* Sc2InN [P63/mmc], (10-10) surface, 5.6 Å film: GGA-PBEsol average DOS within approximately ±0.2 eV of the Fermi level 0.909 states/eV per atom
* tetragonal Ti2InAl [P4/mmm, no. 123]: r²SCAN average DOS within approximately ±0.4 eV of the Fermi level 0.750 states/eV per atom
* cubic Ba2CaWO6, (110) facet, film thickness 5.9 Å: HISS+SOC (remark: doubtful: it includes the strain energy of another functional's geometry) surface energy σ 1.01 J m-2
* orthorhombic Ca2SnTe3 [Immm, no. 71], (010) facet, film thickness 9.5 Å: HISS computed electronic band gap 1.76 eV